Computed values

crystal; space group; functional; remark; magnetic moment [μB/atom]
Zr₂PbO₆; P3̄1m; r²SCAN; -; 0.0
ZnBe3Se4; P-43m; r2SCAN+rVV10; -; 0.0
InAsSe; Pbam; HSE; -; 0.0
post-perovskite PtCaO₃; -; PBE0; -; 0.0
Er₄KGe₄; Pnma; r²SCAN; 4f moments left out; 0.0
Cs4IrO4; C2/m; r²SCAN; -; 0.0
Hf₃YN₄; R3̄m; r²SCAN; -; 0.0
olivine-type CaYGaO4; Pnma; r²SCAN; -; 0.0